Crystal; Symmetry; Case; Functional; Remark; Result
clean Cu(111); -; "TaCl5 adsorbed on a full inhibitor layer of aniline (bound by aniline → C6H6N* + ½ H2; 5.4 per nm²), lateral cell area 1.48 nm², under 10 Pa of gas"; transition-state theory on rev-vdW-DF2//r2SCAN+rVV10; "not checked against measurements; with estimated vibrations"; log10 θeq of the intact molecule at 400 °C, neglecting reactions -11.1
ZnInGaO4; R3m; V on Ga's site, ordered model, charge +2, no free-carrier scattering, 1e20 defects/cm³, 300 K, relaxation-time approximation; PBEsol (partly with r2SCAN force constants) + T-matrix and Boltzmann transport; "the same calculation in r2SCAN missed its lab check on dopants that give free carriers; the defect's scattering is probably a little low; the real, disordered material conducts heat much less well"; "ν at 50% cumulative κL 1.6 THz; mean free path below which phonons carry 50% of the heat 220 nm"
gaseous SeMe(CF3); -; name: methyl(trifluoromethyl)selenium; r2SCAN-D4//ωB97X-D3(BJ); this method's mean absolute error is over its lab check's limit; vertical ionisation energy (VIE) 9.29 eV
NH2/NH3-terminated AlN(0001) (3:1, one ligand on every top Al) after NH2-to-F exchange at 3.0 sites/nm²; -; reaction NH2(surface) + HF(g) → F(surface) + NH3(g), 1.00 nm² supercell; HSE06//r2SCAN+rVV10; "not checked against measurements; the polar slab has an unscreened field"; "mean energy change of the reaction on going from zero to this coverage -1.68 eV; ΔEr averaged over the coverage interval starting at 1.0 nm⁻² and ending at this coverage -1.64 eV"
the reaction CH3NHCCH* → CH3NCCH* + H* on Al/Co-terminated CoAl(110); -; -; RPBE//rev-vdW-DF2; not checked against measurements; reaction energy E_rxn, non-interacting separate adsorbates 0.14 eV
Ge-I; -; Ni interstitial (Ni_i), charge state 0, 1×10²⁰ defects per cm³; PBEsol (partly with r2SCAN force constants) + T-matrix and Boltzmann transport; "the same calculation in r2SCAN missed its lab check; the host's gap nearly or wholly closes in this functional; rough, as an atom is too loosely held to be harmonic; sensitive to a small gap between the defect's levels"; "phonon thermal conductivity degradation (T = 300 K) 30 %; defect contribution to the thermal resistivity at 300 K 8.5 m K/kW"
gas-phase dissociative ionization e⁻ + In(hmds) → In + hmds⁺ (rearranged) + 2 e⁻; -; hmds: bis(trimethylsilyl)amido; ωB97M-V//ωB97X-D3(BJ); not checked against measurements; 0 K thermochemical threshold energy 9.06 eV
CH3-functionalized α-cristobalite SiO2(101) with 4.9 Si–CH3 sites/nm²; -; "surface Si atom (bonded to 3 O, and to F of the adsorbate; 2.3 Å below the adsorbate-free surface's top heavy atom) beside reacted F2 (split into CH3F (with CH3 from the slab, with no bond to the surface) and F (on Si)), adsorbate coverage of 0.61 per nm²"; r2SCAN+rVV10; other products may be lower; "shortest Si–O bond length 1.60 Å; max. Si-O bond distance 1.61 Å; Si–F bond length to the adsorbate 1.59 Å"
MeCpH adsorbed on Ir(211); -; MeCpH: 1-methylcyclopentadiene; RPBE//rev-vdW-DF2; the same calculation in rev-vdW-DF2 missed its lab check; "binding energy to the surface (negative if bound) -1.94 eV; formation energy referenced to gas-phase CH4 and H2 5.19 eV"
gas-phase reaction HfCpCl3 + Si(CH3)(OSiH3)3 → Hf(CH3)CpCl2 + SiCl(OSiH3)3; -; "second reactant: a molecular model of a methyl; surface modeled: a low-k organosilicate"; ωB97X-D3(BJ); -; "length of the newly formed Hf–C bond in the first product 2.20 Å; MBO(Hf–C) for the new bond in the first product 1.08; Hirshfeld charge of Hf in the first product 0.59 e; Si-Cl bond length in the second product (bond formed by the reaction) 2.06 Å; MBO(Si–Cl) for the new bond in the second product 1.12; Hirshfeld charge q(Si) at the reaction site of product 2 0.57 e"
[Al(H2O)6]³⁺(aq) + NO3⁻(aq) ⇌ [Al(NO3)(H2O)5]²⁺(aq) + H2O; -; ligand, in any protonation state: nitrate; PBE0-D3(BJ)/SMD//B3LYP-D4 with no outer waters; "the same calculation in ωB97M-V/SMD missed its lab check; the method's mean absolute error on like measurements is 8.8 log units"; log10 of the stability constant at 25 °C 2.4
amorphous Si3N4 surface with 4.3 NH2 nm⁻² and 4.3 NH nm⁻²; -; dichlorodimethylsilane adsorbed, surface cell area 1.16 nm²; r2SCAN+rVV10; "not checked against measurements; one patch of a glass that a learned potential made; the slab has a lower form"; adsorption energy of the intact molecule, negative when bound -0.58 eV
clean Mo(110); -; "reaction C2H3O* + H2 → C2H4O + H* at a full inhibitor layer of acetic acid (bound by AcOH → C2H3O* + O* + ½ H2; 3.9 per nm²), surface cell area 1.54 nm²"; RPBE//r2SCAN+rVV10; r2SCAN+rVV10 missed its lab check on layers' densities and losses; "reaction barrier from the adsorbed state 0.66 eV; ΔETS (vs. separated reactants) 0.70 eV; energy of the adsorbed products relative to the separated reactants -0.06 eV; reaction energy including product desorption, relative to the separated reactants -0.01 eV; net reaction energy with reactants and products at infinite separation and the surface annealed -0.14 eV; ΔE_des (gaseous product) 0.05 eV"
reaction Ti(N(CH3)2)2(Cp)* → Ti(N(CH3)2)2* + (Cp)* on Al-terminated Al3Ti(110); -; -; r2SCAN+rVV10//rev-vdW-DF2; "the same calculation in rev-vdW-DF2 missed its lab check; may include the slab's own magnetism; the saddle has no imaginary mode on a rigid slab; a much lower path may exist; DFT didn't follow the whole path"; forward activation barrier from the adsorbed reactant 1.88 eV
Se-on-W substitutional defect in suspended monolayer 2H-WSe2 subjected to 2% equibiaxial tension; -; -; HSE06; -; "stable charge state at midgap Fermi level 0.00 e; highest thermodynamically stable charge state 1 e; minimum stable defect charge q_min -1 e"
the 180° domain wall on (010) in polar orthorhombic (Pca21) HfO2; -; with the tetragonal pattern reversed and the polar layers in register, which is locally Pbca, at -3% biaxial strain across the polar axis; PBEsol; "not checked against measurements; a lower form on the path isn't counted"; "γDW -88.8 mJ/m²; barrier for the whole wall to move one step with oxygen crossing the cation plane 192.3 mJ/m²"